1. ZrMoN [P4/nmm, no. 129], external pressure of 4 GPa: optB88-vdW calculated band gap 0.0 eV
2. Ca2AgO6I [R3, no. 146], +4.5% axial strain along [1-100] at fixed cross-section: DD-r2SCANH calculated band gap 4.1 eV
3. AuS [C2/m, no. 12], (100) in-plane biaxial strain of -0.75%: HSE06+D3 calculated band gap 1.3 eV
4. Ti2N2Se [P-3m1, no. 164]: r²SCAN calculated band gap 0.0 eV
5. PbBrI [R-3m, no. 166], external pressure of 1 GPa: LDA (VWN) calculated band gap 1.9 eV
6. ScSnSbTe4 [R3m, no. 160], +2% axial strain along [0001] at fixed cross-section: optB86b-vdW calculated band gap 0.5 eV
7. In4S2Te3Se [P1], -1% biaxial strain in the (010) plane: DD-RSH-CAM calculated band gap 2.1 eV
8. Zr8SnGe3 [I4mm, no. 107]: HSE calculated band gap 0.0 eV